Calculated properties

[PBE0-D3(BJ)/SMD//B3LYP-D4] aqueous cleavage of the In-O bond of In(OH)2(H2O)-OSn(OH)3 (a cluster model of an oxide of In, Ga, Zn or Sn, such as IGZO or ITO) by water, hydrolysis in pure H₂O, 3 explicit waters in addition to the reactants (remark: this method missed its lab check; the metal has fewer neighbors than in many solids, so may react far more easily than its film; the metal may hold too few waters; ωB97M-V's barriers on metals are below measured ones; forms with a further bridge, which can be much lower, were left out): free energy of activation ΔG_act (25 °C, max. rise from reactants or any prior minimum) = 29.6 kJ/mol, common logarithm of the transition-state theory (TST) rate per bond per second in pure water at 25 °C = 7.6
[LC-ωPBE-D3(BJ)/SMD//B3LYP-D4] Si–N bond cleavage by aqueous HF2⁻ in the silicon nitride cluster model Si(NHSiH3)(NH2)2-NHSiH3, 3 extra explicit H2O, [etchant] = 1 M, associative pathway (remark: this method missed its lab check; probably overstates the barrier, as another protonated group would leave first; ωB97M-V's Si-N barriers are far below those from measured etch rates): free energy of activation ΔG_act (25 °C, max. rise from reactants or any prior minimum) = 60.5 kJ/mol, log₁₀(k_TST/s⁻¹) per bond (25 °C, [etchant] = 1 M) = 2.2
[PBE0-D3(BJ)/SMD//B3LYP-D4] Si–H bond cleavage in SiH(SiH3)2-H (Si cluster model) by H2O in aqueous solution, pure water, 3 explicit water molecules added, direct adduct-free alternative to the lowest pathway identified (remark: this method missed its lab check): free energy of activation ΔG_act (25 °C, max. rise from reactants or any prior minimum) = 119.0 kJ/mol
[ωB97M-V/C-PCM//B3LYP-D4] H3O⁺-assisted cleavage of the Si–N bond of Si(NHSiH3)2(OH)-NHSiH3 (a Si3N4 model cluster) by H3PO4 in water, reactants plus 3 explicit H2O, preformed etchant complex conc. 1 M, associative mechanism, alt. to lowest path found (remark: this method missed its lab check; ωB97M-V's Si-N barriers are far below those from measured etch rates): free energy of activation ΔG_act (25 °C, max. rise from reactants or any prior minimum) = 43.2 kJ/mol
[PBE0-D3(BJ)/SMD//B3LYP-D4] aqueous Si-O scission with HF2⁻ as the etching species (Si(OH)3-OSi(OH)3 cluster for SiO2), 3 extra explicit H2O, [etchant] = 1 M, associative alternative to the lowest pathway found (remark: this method missed its lab check): free energy of activation ΔG_act (25 °C, max. rise from reactants or any prior minimum) = 51.3 kJ/mol
[PBE0-D3(BJ)/SMD//B3LYP-D4] the aqueous cleavage of the Si-Si bond of Si(OH)F2-SiH3 (a cluster model of silicon) by HF, 3 further explicit waters, etchant at 1 mol/L, associative path (remark: this method missed its lab check): free energy of activation ΔG_act (25 °C, max. rise from reactants or any prior minimum) = 97.8 kJ/mol, log₁₀(k_TST/s⁻¹) per bond (25 °C, [etchant] = 1 M) = -4.3
[r2SCAN-D4/SMD//B3LYP-D4] the aqueous cleavage of the Si-H bond of Si(OH)F2-H by F⁻, 3 further explicit waters, etchant at 1 mol/L, associative path (remark: this method missed its lab check): free energy of activation ΔG_act (25 °C, max. rise from reactants or any prior minimum) = 78.5 kJ/mol, log₁₀(k_TST/s⁻¹) per bond (25 °C, [etchant] = 1 M) = -1.0
[ωB97M-V/C-PCM//B3LYP-D4] aqueous Si-N scission with OH⁻ as the etching species (Si(CH3)(NH2)2-NHSiH3 cluster for SiCN), 3 extra explicit H2O, [etchant] = 1 M, associative pathway (remark: this method missed its lab check; ωB97M-V's Si-N barriers are far below those from measured etch rates): free energy of activation ΔG_act (25 °C, max. rise from reactants or any prior minimum) = 86.6 kJ/mol, log₁₀(k_TST/s⁻¹) per bond (25 °C, [etchant] = 1 M) = -2.4
[ωB97M-V/SMD//B3LYP-D4] the aqueous cleavage of the Si-Si bond of SiH-Si across the dimer of a nine-atom cage cut from Si(100) and capped with H (a cluster model of silicon) by F⁻, 3 further explicit waters, etchant at 1 mol/L, an alternative to the lowest path found, associative path (remark: this method missed its lab check; rough, as a constrained structure stands in for a saddle): free energy of activation ΔG_act (25 °C, max. rise from reactants or any prior minimum) = 83.5 kJ/mol
[r2SCAN-D4/SMD//B3LYP-D4] cleavage of the Si-N bond in Si(NH2)3-N(SiH3)2 (Si3N4 cluster model) by aqueous HF in the presence of H3PO4, reactants plus 3 explicit H2O, preformed etchant complex conc. 1 M, associative mechanism, alt. to lowest path found (remark: this method missed its lab check; ωB97M-V's Si-N barriers are far below those from measured etch rates): free energy of activation ΔG_act (25 °C, max. rise from reactants or any prior minimum) = 122.0 kJ/mol
[LC-ωPBE-D3(BJ)/SMD//B3LYP-D4] GeH(GeH3)2-H + HO2⁻ reaction (aqueous Ge–H oxidation, Ge cluster model), no further explicit waters, etchant at 1 mol/L, one-step oxidation (remark: this method missed its lab check; B3LYP-D4 and ωB97M-V disagree, so the saddle may be misplaced; with so few waters the separated reactants lie too high, so the etchant seems too reactive; ωB97M-V's barriers for Ge and SiGe are far above those from measured etch rates): free energy of activation ΔG_act (25 °C, max. rise from reactants or any prior minimum) = 135.2 kJ/mol, log₁₀(k_TST/s⁻¹) per bond (25 °C, [etchant] = 1 M) = -10.9
[r2SCAN-D4/SMD//B3LYP-D4] the aqueous cleavage of the Si-Si bond of SiH2(OH)-Si(SiH3)(GeH3)2 (a cluster model of SiGe) by water, 3 further explicit waters, in pure water, direct path with no adduct (remark: this method missed its lab check): free energy of activation ΔG_act (25 °C, max. rise from reactants or any prior minimum) = 72.3 kJ/mol, common logarithm of the transition-state theory (TST) rate per bond per second in pure water at 25 °C = 0.1
[ωB97M-V/SMD//B3LYP-D4] the aqueous cleavage of the In-As bond of In(OH)2(H2O)-AsH2 (a cluster model of InAs) by HCl, 3 further explicit waters, etchant at 1 mol/L, its parts already together, a path on which the metal first binds the new group (remark: this method missed its lab check; the metal has fewer neighbors than in many solids, so may react far more easily than its film; the metal may hold too few waters; ωB97M-V's barriers on metals are below measured ones): free energy of activation ΔG_act (25 °C, max. rise from reactants or any prior minimum) = 102.3 kJ/mol, common logarithm of the transition-state theory (TST) rate per bond per second with 1 molar pre-associated etchant at 25 °C = -5.1
[LC-ωPBE-D3(BJ)/SMD//B3LYP-D4] reaction in which water, assisted by HF, cleaves the Ge–F bond of [GeF4-F]⁻ in aqueous solution, 3 extra explicit H2O, [etchant] = 1 M, associative pathway (remark: this method missed its lab check): free energy of activation ΔG_act (25 °C, max. rise from reactants or any prior minimum) = 62.5 kJ/mol, log₁₀(k_TST/s⁻¹) per bond (25 °C, [etchant] = 1 M) = 1.8
[ωB97M-V/C-PCM//B3LYP-D4] aqueous cleavage of the Si-H bond of Si(SiH3)(PH2)(OH)-H (a cluster model of silicon with phosphorus) by OH⁻, 3 extra explicit H2O, [etchant] = 1 M, associative alternative to the lowest pathway found (remark: this method missed its lab check): free energy of activation ΔG_act (25 °C, max. rise from reactants or any prior minimum) = 55.5 kJ/mol
[ωB97M-V/SMD//B3LYP-D4] cleavage of the Ge–H bond in the SiGe cluster model Ge(SiH3)3–H by HF in aqueous solution, 3 additional explicit water molecules, 1 M etchant, direct pathway without adduct formation (remark: this method missed its lab check; ωB97M-V's barriers for Ge and SiGe are far above those from measured etch rates): free energy of activation ΔG_act (25 °C, max. rise from reactants or any prior minimum) = 149.2 kJ/mol, log₁₀(k_TST/s⁻¹) per bond (25 °C, [etchant] = 1 M) = -13.3, common logarithm of the per-bond second-order rate constant k_2 in L mol⁻¹ s⁻¹ (Eyring theory, 25 °C, infinite dilution) = -13.3